crystal & space group & functional & result \\
\hline
CsHo3Te5 & Pnma & r2SCAN+rVV10 & electron effective mass along the b axis 0.21 m_0; electron m* (∥ c) 0.35 m_0; effective electron mass in the a direction 9.2 m_0 \\
Tl2Ca2PuO6 & C2/m & DFT-r2SCAN & effective mass of electrons at an angle of 11° to the crystallographic a axis 2.4 m_0; effective mass of electrons at an angle of 11° to the normal of the ab plane 3.7 m_0; electron effective mass along the b axis 4.0 m_0 \\
C12H16AgBF4N4O2 & P-4 & r2SCAN+rVV10 & ab-plane effective electron mass 14 m_0; electron m* (∥ c) 3.7 m_0 \\
HgF & I4/mmm & r2SCAN+rVV10 & ab-plane effective electron mass 0.95 m_0; electron m* (∥ c) 0.18 m_0 \\
GdLuV2O8 & I-4m2 & DFT-r2SCAN & ab-plane effective electron mass 1.4 m_0; electron m* (∥ c) 0.99 m_0 \\
Sr2TiSnO6 & C2/m & DFT-r2SCAN & effective mass of electrons at an angle of 14° to the normal of the ab plane 1.6 m_0; electron effective mass perpendicular to that direction 1.9 m_0 \\
K3CeNp2Se6 & C2/m & r2SCAN+rVV10 & CB effective mass me* at 6° from the a* direction 0.63 m_0; me* at 6° from c 0.98 m_0; electron effective mass along the b axis 1.1 m_0 \\
C20H10O18Sm2 & P-1 & r2SCAN+rVV10 & me* at 12° from c 3.0 m_0; CB effective mass me* at 16° from the a* direction 18 m_0; effective electron mass along a direction 12° from [010] 30 m_0 \\
InB3O6 & Ibam & DFT-r2SCAN & electron m* (∥ c) 0.38 m_0; electron effective mass along the b axis 0.66 m_0; effective electron mass in the a direction 1.1 m_0 \\
MgZrTeO6 & P-31c & DFT-r2SCAN & ab-plane effective electron mass 0.62 m_0; electron m* (∥ c) 1.5 m_0 \\
MnAl2Te4 & I-4 & r2SCAN+rVV10 & ab-plane effective electron mass 1.4 m_0; electron m* (∥ c) 1.8 m_0 \\
C16H10CdCl2N10S2 & P-1 & r2SCAN+rVV10 & effective electron mass along a direction 6° from [010] 1.8 m_0; effective mass of electrons at an angle of 5° to the crystallographic a axis 6.7 m_0 \\
Ba2V3O9 & P21 & r2SCAN+U & electron effective mass along the b axis 1.4 m_0 \\
Zn2InF8 & P-1 & r2SCAN+rVV10 & electron mass 5° off the [111] direction 2.0 m_0; effective electron mass along a direction 15° from [010] 18 m_0; effective mass of electrons at an angle of 19° to the crystallographic a axis 44 m_0 \\
ScGeSbO6 & P42nm & DFT-r2SCAN & ab-plane effective electron mass 0.39 m_0; electron m* (∥ c) 0.37 m_0 \\
β-K2Te2 & - & r2SCAN+rVV10 & ab-plane effective electron mass 0.57 m_0; electron m* (∥ c) 0.34 m_0 \\
Ca2Ta2O7 & C2/m & DFT-r2SCAN & CB effective mass me* at 4° from the a* direction 2.3 m_0; me* at 4° from c 8.3 m_0; electron effective mass along the b axis 14 m_0 \\
Ca3CoO6 & C2 & r2SCAN+U & electron effective mass along the b axis 5.2 m_0; effective mass of electrons at an angle of 9° to the crystallographic a axis 21 m_0; effective mass of electrons at an angle of 9° to the normal of the ab plane 38 m_0 \\
KZn2Br5 & P21/m & r2SCAN+rVV10 & electron effective mass along the b axis 0.32 m_0; me* at 15° from c 0.33 m_0; CB effective mass me* at 15° from the a* direction 0.37 m_0 \\
Ag2ZnZr2F14 & C2/m & DFT-r2SCAN & electron effective mass along the b axis 1.8 m_0; effective electron mass in the a direction 19 m_0; electron m* (∥ c) 38 m_0 \\
Cu2SnTe2 & C2/c & r2SCAN+rVV10 & CB effective mass me* at 12° from the a* direction 0.092 m_0; me* at 12° from c 0.61 m_0; electron effective mass along the b axis 0.63 m_0 \\
NaLiCe2S4 & Imma & DFT-r2SCAN & effective electron mass in the a direction 0.87 m_0; electron effective mass along the b axis 0.89 m_0; electron m* (∥ c) 0.90 m_0 \\
Ba3CaAm2O9 & P-3m1 & DFT-r2SCAN & ab-plane effective electron mass 15 m_0 \\
Na2SrHgSb2 & Pmc21 & r2SCAN+rVV10 & effective electron mass in the a direction 0.053 m_0; electron m* (∥ c) 0.077 m_0; electron effective mass along the b axis 0.12 m_0 \\
Rb2TiI4Cl2 & C2/m & r2SCAN+rVV10 & electron effective mass along the b axis 0.95 m_0; electron mass 12° off the [10−1] direction 22 m_0 \\
MnWN2 & Pbcm & DFT-r2SCAN & electron m* (∥ c) 0.63 m_0; effective electron mass in the a direction 0.77 m_0; electron effective mass along the b axis 1.9 m_0 \\
LaHo3S6 & P21/m & DFT-r2SCAN & electron effective mass along the b axis 0.44 m_0; effective mass of electrons at an angle of 18° to the normal of the ab plane 0.86 m_0; effective mass of electrons at an angle of 18° to the crystallographic a axis 1.4 m_0 \\
Tl2Ti(BO3)2 & R-3m & r2SCAN+rVV10 & ab-plane effective electron mass 1.2 m_0; electron m* (∥ c) 26 m_0 \\
ErTmH2I4 & P-6m2 & r2SCAN+rVV10 & ab-plane effective electron mass 1.2 m_0; electron m* (∥ c) 0.44 m_0 \\
MgZnSe2 & P3m1 & r2SCAN+rVV10 & ab-plane effective electron mass 0.15 m_0; electron m* (∥ c) 0.20 m_0 \\
C13H9BrOS & P21 & r2SCAN+rVV10 & electron effective mass along the b axis 2.4 m_0; electron mass 23° off the [101] direction 2.8 m_0; electron mass 33° off the [10−1] direction 4.7 m_0 \\
LiP & P21/c & DFT-r2SCAN & electron effective mass along the b axis 0.39 m_0; CB effective mass me* at 22° from the a* direction 0.40 m_0; electron effective mass along [10−1] 1.6 m_0 \\